Computed values

Ti(CH2)Cl3(ads) on Si-terminated TiSi2(111), C54 phase / rev-vdW-DF2 / maximum Ti-Cl bond length within the adsorbate: 2.27 Å
Ti(CH3)Cl2 adsorbed on the (110) facet of Al3Ti with Al as the terminating layer / rev-vdW-DF2 / maximum Ti-Cl bond length within the adsorbate: 2.45 Å